Calculated properties

Crystal	System	Method	Remark	ΔE_sub of Si relative to the most stable Si state there [eV]	Energy of substitutional Si paired with an Rh-site vacancy, relative to the lowest-energy Si state there [eV]	Excess energy of interstitial or interstitialcy Si over the most favorable Si state there [eV]
Si diffusion along the coincidence interface of Rh(111) with Al-terminated α-Al2O3(0001)	matched at 3:1 surface cells, rotated by 30°, Al2O3 strained by -2.2% and -2.2%	DFT (r2SCAN)	this method missed its lab check; an idealized interface; the cell's two interfaces act on each other across the thin layer	0.00	1.06	0.28
silicon grain-boundary diffusion along the CSL Σ5 (310)[001] symmetric tilt boundary in face-centred cubic rhodium	-	RPBE	the same calculation in r2SCAN missed its lab check	0.01	1.11	0.00